First-principles data

compound  space group  system  method  photon energy of the first bright exciton (counted from HSE06's gap) [eV]
tetragonal zircon BiVO4  I41/amd  gap: HSE06  the Bethe-Salpeter equation (on r2SCAN's bands, from HSE06's gap)  3.28
lithium tetrabromoaluminate (LiAlBr4)  I-4, No. 82  gap: HSE06  the Bethe-Salpeter equation (on r2SCAN's bands, from HSE06's gap)  4.47
RbMoO3F  Cm  gap: HSE06  the Bethe-Salpeter equation (on r2SCAN's bands, from HSE06's gap)  3.52
cesium hydride (CsH)  Pm-3m, No. 221  gap: HSE06  the Bethe-Salpeter equation (on r2SCAN's bands, from HSE06's gap)  3.28